Calculated properties

TiMn2Te6 (titanium manganese telluride) (space group P-3m1, no. 164) / rev-vdW-DF2 / density of states within about 0.2 eV of the Fermi level: 0.703 states/eV per atom / spin polarisation near the Fermi level: -20.99 % / largest spin moment on one atom: 2.809 μB / magnetocrystalline anisotropy (positive for an easy axis): 0.395 meV/atom / magnetocrystalline anisotropy per volume (positive for an easy axis): 2.486 MJ/m³ / orbital moment of the most magnetic element: 0.074 μB
HgO (mercury oxide) (space group R3m, no. 160), constrained to the CdO lattice / PBEsol / density of states within about 0.2 eV of the Fermi level: 0.109 states/eV per atom